Simulation summary

Within DFT-HSE06, the (Zn_Si + B_Si) complex in Si (charge 0, spin 1/2, about Cs symmetry, nucleus: Si with 3 Si at 2.32 to 2.36 Å and 1 Zn at 2.42 Å, with the most spin, mean of 2 alike) (remark: the ground state is unsure; probably depends on the cell's size; the isotropic part lacks core polarization) is found to have a principal ²⁹Si hyperfine value (smallest in size) of -29.7 MHz, a principal ²⁹Si hyperfine value (middle in size) of -30.8 MHz and a principal ²⁹Si hyperfine value (largest in size) of -98.8 MHz.

Within DFT-HSE06, the (Nᵢ + Nᵢ) complex in 4H-SiC (P6₃mc, no. 186) (4H polytype, charge +1, spin 1/2, about C1 symmetry, nucleus: Si with 4 C at 1.85 to 1.90 Å, 2.77 Å from the atom with the most spin) (remark: this charge is never the stable one; the isotropic part lacks core polarization) is found to have a principal ²⁹Si hyperfine value (smallest in size) of -80.9 MHz, a principal ²⁹Si hyperfine value (middle in size) of -81.1 MHz and a principal ²⁹Si hyperfine value (largest in size) of -125 MHz.

Within DFT-HSE06, the (P_Si + O_N) complex in beta-Si₃N₄ (charge +1, spin 1/2, on the N site with 3 Si at a mean 1.73 Å, about Cs symmetry, nucleus: Si with 4 N at 1.70 to 1.78 Å, 2.89 Å from the atom with the most spin, mean of 2 alike) (remark: this charge is never the stable one; the isotropic part lacks core polarization) is found to have a principal ²⁹Si hyperfine value (smallest in size) of 2.47 MHz, a principal ²⁹Si hyperfine value (middle in size) of 3.74 MHz and a principal ²⁹Si hyperfine value (largest in size) of 4.00 MHz.

The Cuᵢ defect in zinc-blende Si₀.₅Ge₀.₅ (an ordered alloy, charge 0, spin 1/2, about Td symmetry, nucleus: Si with 4 Ge at 2.40 Å, 4.61 Å from the atom with the most spin, mean of 12 alike) was studied in DFT-HSE06 (remark: probably depends on the cell's size; the isotropic part lacks core polarization), where its principal ²⁹Si hyperfine value (smallest in size) equals -1.82 MHz, its principal ²⁹Si hyperfine value (middle in size) equals -1.92 MHz and its principal ²⁹Si hyperfine value (largest in size) equals -5.04 MHz.

The (V_Si + As_Si) complex in α-quartz SiO₂ (P3₂21, no. 154) (charge 0, spin 1/2, about C1 symmetry, nucleus: Si with 4 O at 1.60 to 1.61 Å, 4.13 Å from the atom with the most spin) was studied in DFT-HSE06 (remark: the isotropic part lacks core polarization), where its principal ²⁹Si hyperfine value (smallest in size) equals -0.34 MHz, its principal ²⁹Si hyperfine value (middle in size) equals -0.37 MHz and its principal ²⁹Si hyperfine value (largest in size) equals -1.11 MHz.

The (Hᵢ + F_O) complex in sinoite (Si₂N₂O) (charge -1, spin 1/2, about Cs symmetry, nucleus: Si with 1 H at 1.76 Å, 3 N at 1.79 to 1.81 Å, 1 F at 1.90 Å and 1 Si at 2.47 Å, with the most spin, mean of 2 alike) was studied in DFT-HSE06 (remark: this charge is never the stable one; the isotropic part lacks core polarization), where its principal ²⁹Si hyperfine value (smallest in size) equals -251 MHz, its principal ²⁹Si hyperfine value (middle in size) equals -254 MHz and its principal ²⁹Si hyperfine value (largest in size) equals -324 MHz.